- clean C54-TiSi<sub>2</sub>(001), bis(tert-butylimido)bis(dimethylamido)molybdenum adsorbed, 1.57 nm² cell: r2SCAN+rVV10 (remark: not checked against measurements; includes a rearrangement of the surface; the adsorbed molecule has a nearly broken bond; the slab has a lower form) molecular adsorption energy, E(surface + molecule) − E(surface) − E(molecule) -3.76 eV
- OSG network (SiCOH) of composition Si<sub>27</sub>C<sub>18</sub>O<sub>45</sub>H<sub>54</sub> with 1.5 silicon atoms per CH3 group, reaction Si-O + NH3 → Si-NH2 + H-O of one molecule with one Si-O bond, at one 1.63 Å bond picked as typical, with the attacked Si bonded to 3 O and 1 C, and the leaving O to 2 Si at an angle of 148° to the bond: PBE0-D3(BJ) on r2SCAN+rVV10 geometries (remark: the same calculation in r2SCAN+rVV10 missed its lab check on reaction energies; the glass is a bond-switching model) energy of reaction from the separated gas molecule and glass, negative when energetically favored 0.62 eV